DFT results

With PET-OMAD-S (machine-learned potential), we obtain for TiSn<sub>3</sub>S<sub>4</sub>Se<sub>4</sub> [No. 8] a ΔH<sub>f</sub> of -0.57 eV per atom.